First-principles data

## monoclinic HfO2, Al-F pair (Al_Hf–F_i), charge -1, spin 1/2, about C1 symmetry, nucleus: O with 1 O at 2.07 Å, 3 Hf at 2.19 to 2.24 Å and 1 F at 2.36 Å, part of the defect and with the most spin
DD-PBE0 on HSE06 geometries results
remark: this charge is never the stable one
isotropic hyperfine parameter a for ¹⁷O: -53.1 MHz
b(¹⁷O) in A∥ = a + 2b: -97.8 MHz
¹⁷O nuclear quadrupole coupling e²Qq/h: -9.17 MHz
atomic spin population (Voronoi partitioning): 0.610 electrons

## amorphous In-Zn oxide (In:Zn = 1:3), In atom (bonded to 6 O; 2.81 Å from the defect) at interstitial H (charge +1; as a hydroxyl; nearest metals Zn at 2.1 Å, Zn at 2.4 Å, In at 2.6 Å, In at 2.7 Å and Zn at 2.7 Å)
DFT (r2SCAN) results
remark: such values missed their lab check, which had only other elements; a learned potential made the glass; includes a lasting rearrangement of the glass
¹¹⁵In nuclear quadrupole coupling constant (C_Q): -207 MHz
electric field gradient asymmetry parameter: 0.34

## a-Al2O3 with a surface OH coverage of 7.2 per nm², reaction [C2H5O]* + Mo(PhEt)2 → [C2H5O]Mo(PhEt)* + PhEt (Mo(PhEt)2 = bis(ethylbenzene)molybdenum) at a full inhibitor layer of ethanol (bound by EtOH + OH* → C2H5O* + H2O; 5.4 per nm²), less one molecule per cell,, 1.11 nm² cell
HSE06-D3(BJ)//r²SCAN+rVV10 results
remark: not checked against measurements; from a constrained structure, not a true saddle; one patch of a glass that a learned potential made; the slab has a lower form; the top may be a constrained point on the way into the layer
transition-state energy relative to the separated reactants: 2.18 eV

## a free-standing (011) film of 8 cation layers cut from polar orthorhombic (Pca21) Hf0.5Zr0.5O2, polar axis c, Hf and Zr in alternate planes, with 3 × (O replaced by NH) on each face per 37 Å² cell
r²SCAN+rVV10 results
remark: not checked against measurements; it may have no barrier to the lower form; only metastable
d_7,8 (cation layers numbered from the P+ surface): 1.577 Å

## zinc–zirconium neutral-atom pair in isolation, lowest electronic state found, relative to the separate atoms
scalar-relativistic LDA results
remark: not checked against measurements
interaction potential at an internuclear distance of 0.3 Å: 7726.0 eV
interaction potential at an internuclear distance of 0.35 Å: 5187.2 eV
interaction potential at an internuclear distance of 0.4 Å: 3610.3 eV
interaction potential at an internuclear distance of 0.45 Å: 2567.7 eV
interaction potential at an internuclear distance of 0.5 Å: 1881.6 eV
interaction potential at an internuclear distance of 0.6 Å: 1040.4 eV

## SiO2(101) surface in the α-cristobalite phase with a silanol number of 4.9 OH/nm² (single silanols), etch step (*CH2)(*O)2SiF + H2O(g) → (*CH2)(*O)SiF(OH) + *OH (H2O breaking the Si-O back bond; CH2 in place of one of the site's O neighbours), 1.63 nm² cell
r²SCAN+rVV10 results
zero-point energy term ΔZPE in the reaction barrier from the adsorbed state: -0.04 eV
ZPE(TS) − ZPE(separated reactants): 0.06 eV
ΔZPE_ads (before reaction): 0.09 eV
zero-point vibrational energy (ZPVE) contribution to the reaction energy from isolated reactants to product: 0.11 eV

## In-Zn-O in the amorphous phase (In:Zn at. ratio 1:1), H atom (of a hydroxyl; nearest O at 0.971 and 2.34 Å; its O has Zn at 2.08 Å (which has 4 O), Zn at 2.08 Å (4 O), Zn at 2.23 Å (4 O)) at interstitial H (charge +1; as a hydroxyl; nearest metals Zn at 2.5 Å, Zn at 2.6 Å, Zn at 2.6 Å, Zn at 2.7 Å and Zn at 2.7 Å)
HSE06 on r²SCAN geometries results
remark: such values missed their lab check, which had only other elements; a learned potential made the glass; the structure isn't a minimum in HSE06; includes a lasting rearrangement of the glass
C_Q (e²qQ/h) of ²H: 0.288 MHz
electric field gradient asymmetry parameter: 0.03

## reaction Cu(dmap)2* → Cu(CH3N(CH3)CH2CH(CH2)O)(dmap)* + H* on Al-terminated θ-CuAl2(001) precovered with 1.1 dmap per nm², 1.83 nm² cell, dmap: 1-dimethylamino-2-propoxide
rev-vdW-DF2 results
remark: this method missed its lab check on clean surfaces' barriers; the surface itself rearranges
Ea from the adsorbed reactant: 1.75 eV
apparent activation barrier, referenced to the gas-phase reactant: -2.54 eV

## acid-mediated hydrolysis of the boron–fluorine bond of the [B(OH)3–F]⁻ ion by H3O⁺ in aqueous medium, 3 further explicit waters, etchant at 1 mol/L, dissociative path
r²SCAN-D4/SMD//B3LYP-D4 results
remark: this method missed its lab check
G_rel of the reactant complex (RC) at 25 °C, with the infinitely separated reactants set to zero: -20.7 kJ mol⁻¹
Gibbs energy of the first transition state relative to the separated reactants (B-F breaks and H transfer, 25 °C): 16.9 kJ/mol
Gibbs free energy of the intermediate (bond cleaved, nothing in its place) relative to the separated reactants at 25 °C: -20.2 kJ mol⁻¹
G_rel of the second TS (H transfer and B–O bond formation, 25 °C, zero at the isolated reactants): 13.6 kJ mol⁻¹
product-complex free energy at 25 °C, referenced to the free reactants: 3.6 kJ mol⁻¹

## wurtzite GaN (P63mc, no. 186), vacancy-vacancy pair (VGa–VN), charge +1, spin 1/2, about C1 symmetry, nucleus: N with 3 Ga at 1.85 to 1.87 Å, 3.45 Å from the atom with the most spin, mean of 2 alike
r²SCAN on HSE06 geometries results
CQ(¹⁴N): -1.72 MHz
atomic spin population (Voronoi partitioning): 0.052 electrons

## loss of H⁻ from the loosely bound CH2BrI⁻ complex to give CHBrI in the gas phase
ωB97M-V//ωB97X-D3(BJ) results
remark: not checked against measurements
D(0 K): 4.48 eV

## Si(001)-(2×1) with all other surface sites capped by H, reaction SiH2Cl* → SiH* + HCl(g) (elimination from an adsorbed fragment; the group's Cl leaves with one of its own H atoms) at the two atoms of one dimer (Ge-SiH2Cl and Ge-H), 2.36 nm² cell
RPBE//r²SCAN+rVV10 results
remark: not checked against measurements
Ea from the start of the path: 2.66 eV
reverse reaction barrier relative to the adsorbed product state: 0.17 eV
overall kinetic barrier for reaction and desorption (largest cumulative climb between any state and a later one): 2.75 eV

## a-InGaZnO4 obtained at a quenching rate of 3 K ps⁻¹, O atom (bonded to 3 Ga; 2.48 Å from the defect) at interstitial H (charge -1; as a hydroxyl; nearest metals Ga at 2.4 Å, In at 2.5 Å, In at 2.8 Å, In at 3.2 Å and Zn at 3.3 Å)
HSE06 on r²SCAN geometries results
remark: such values missed their lab check; a learned potential made the glass; it may ionize in a larger cell; metals trap two of the electrons, and in HSE06 such forms are almost never as stable as charge +1; includes a lasting rearrangement of the glass
¹⁷O NMR quadrupolar coupling parameter C_Q: 5.78 MHz

## In-Ga-Zn oxide (amorphous, 1:4:1 metal atomic ratio), O atom (bonded to 1 In and 3 Ga; 2.82 Å from the defect) at an O vacancy holding two H (charge 0; as two H on metals; the missing O was bonded to 1 In and 2 Ga; nearest metals Ga at 2.1 Å, Ga at 2.4 Å, In at 2.5 Å, Ga at 2.9 Å and Ga at 3.3 Å)
DFT (r2SCAN) results
remark: such values missed their lab check; a learned potential made the glass; the sign means little, as η is near 1
¹⁷O NMR quadrupolar coupling parameter C_Q: 2.56 MHz
electric field gradient asymmetry parameter: 0.91

## CH2CHCHCH2 adsorbed on Ru(10-15)
RPBE//rev-vdW-DF2 results
remark: the same calculation in rev-vdW-DF2 missed its lab check
binding energy to the surface (negative if bound): -2.03 eV
ΔE_form (ref. CH4(g) and H2(g)): 3.04 eV

## a-Si3N4 with 4.3 NH2/nm² and 4.3 NH/nm², reaction MoOF4 → MoOF3* + F* (opening one of the surface's Si-N bonds), 1.16 nm² cell
r²SCAN+rVV10 results
remark: one patch of a glass that a learned potential made; the slab has a lower form
Bader charge on the reacting Si atom in the transition state: 3.17 e
Bader charge on the reacting N atom in the transition state: -1.84 e
Bader charge on the reacting Mo atom in the transition state: 2.97 e
Bader charge on the reacting F atom in the transition state: -0.74 e